Within HISS, the orthorhombic Al2MnWO8 (010) surface [No. 65] (9.7-Å-thick slab) is found to have a calculated energy gap of 2.55 eV. Within PBEsol, monoclinic TaNb3Ti2C6 [No. 12] is found to have a mean density of states in a window of roughly ±0.4 eV centred on E_F of 0.328 states/eV per atom. Fr2MoCl6 [Fm-3m] was studied in r2SCAN, where its unit-cell parameter a equals 10.53 Å. the rhombohedral Sb3Te2 (11-20) surface [No. 166] (10.5-Å-thick slab) was studied in r2SCAN, where its γ_surf equals 0.44 J/m². tetragonal Sc2VAsO8 [No. 119] was studied in PET-OMat-S+D3(BJ) (machine-learned potential), where its G_VRH equals 57.80 GPa, its aggregate Young's modulus Y (VRH) equals 154.0 GPa, its elastic constant C11 equals 257.1 GPa, its elastic constant C12 equals 68.00 GPa, its elastic constant C13 equals 106.7 GPa and its elastic constant C33 equals 318.0 GPa. the tetragonal U2Fe2Sn (100) surface [No. 127] (7.2-Å-thick slab) was studied in PBEsol, where its average nearest-neighbor distance ⟨d_NN⟩ equals 2.445 Å, its extent of the slab's atomic coordinates along the surface normal equals 5.694 Å and its minimum nearest-neighbour distance equals 2.308 Å. A neutral platinum monovacancy (site 3 of 3) in rhombohedral SrPt3 [No. 166] (supercell size: 36 atoms) was studied in r2SCAN, where its average outward displacement of the defect's nearest neighbors equals -0.013 Å and its maximum change in position of a host atom equals 0.160 Å. Within LDA, trigonal TiPt2S2Se4 [No. 164] (remark: doubtful: the average over energy may be far from the value at the Fermi level itself, and can even change the other way) is found to have a mean density of states in a window of roughly ±0.4 eV centred on E_F of 0.367 states/eV per atom. A (100)-oriented film of SrPd2Si2 (approximately 8 Å thick, with Zn on the outermost Pd sites) was studied in HISS+SOC, where its calculated energy gap equals 0.00 eV. A substitutional fluorine impurity at the oxygen site (site 5 of 5) in monoclinic CaH2ZnSiO5 [No. 9] (1 out of 20) was studied in HSE06, where its calculated largest gap near E_F equals 4.699 eV and its calculated energy of the lowest unoccupied state relative to the highest occupied state equals 0.000 eV. rhombohedral Na4BaAs2 [No. 166] was studied in r2SCAN, where its m_h* (harmonic average over directions) equals 0.697 m0. Within SCAN+rVV10, the neutral hydrogen interstitial in trigonal ZrRhAs [No. 157] (relative to the pure elements, supercell of 27 atoms) (remark: doubtful: it includes the strain energy of another functional's geometry) is found to have a defect formation energy of 0.53 eV. Within vdW-DF2, triclinic Pd13Si2 [No. 2] is found to have a calculated energy gap of 0.00 eV. K substituting for Rb in RbH2SeI [Pmma] (1 in 8) was studied in r2SCAN+SOC (remark: doubtful: it includes the strain energy of another functional's geometry), where its ΔE_sub equals 0.09 eV. Within SevenNet-l3i5+D3(BJ) (machine-learned potential), trigonal Li6SnSi2F18 [No. 143] is found to have a mixing enthalpy with respect to P321 Li2SnF6 and P321 Li2SiF6 of 4.271 meV/atom. Neutral selenium on the mercury site (next to 4 S) in monoclinic Hg2Zn2S3Se [No. 8] (relative to the pure elements, supercell of 32 atoms) was studied in r2SCAN, where its defect formation energy equals 2.05 eV. Within LDA, tetragonal CaGa4 [No. 139] is found to have a mean density of states in a window of roughly ±0.4 eV centred on E_F of 0.259 states/eV per atom. trigonal In5GaSe6 [No. 156] was studied in HSE06+D3(BJ), where its calculated largest gap near E_F equals 1.085 eV and its calculated energy of the lowest unoccupied state relative to the highest occupied state equals 1.085 eV. Within PBEsol+DMFT, a substitutional arsenic impurity at the selenium site (site 6 of 8) in triclinic TiVSn2Se8 [No. 1] (1 out of 16) is found to have a maximum PM-phase persistent d-shell moment of 1.471 μ_B and a highest instantaneous on-site magnetic moment of the d electrons of 2.200 μ_B. Within r2SCAN, the cubic RuRhAl2 (110) surface [No. 225] (10.5-Å-thick slab) is found to have a work function φ of 4.75 eV. Within SOGGA, hexagonal ScHfPt4Al2 [No. 187] is found to have a mean density of states in a window of roughly ±0.4 eV centred on E_F of 0.486 states/eV per atom. Within rVV10, a substitutional bismuth impurity at the selenium site (site 3 of 4) in monoclinic Hf5S4Se4Te2 [No. 8] (1 out of 8) is found to have a mean density of states in a window of roughly ±0.4 eV centred on E_F of 0.219 states/eV per atom. A substitutional iron impurity at the cobalt site in monoclinic lead cobalt tungstate [No. 12] (1 out of 4) was studied in SOGGA (remark: not the ground state), where its M_tot per cell equals 13 μ_B and its largest atomic spin magnetic moment equals 3.796 μ_B. Within BEEF-vdW, a neutral In vacancy in CuInHf2O6 [R3] (40-atom cell) (remark: doubtful: a missing or small moment may come from starting with too little spin, or none) is found to have a calculated largest gap near E_F of 2.881 eV.